At the r2SCAN level, Y2AuGe2 in No. 127 shows a reflectance (450 nm) of 46 %, a reflectance (550 nm) of 50 %, a reflectance (633 nm) of 50 % and a reflectance (650 nm) of 49 %.
At the r2SCAN level, YGaSn in No. 109 shows a reflectance (450 nm) of 47 %, a reflectance (550 nm) of 51 %, a reflectance (633 nm) of 59 % and a reflectance (650 nm) of 59 %.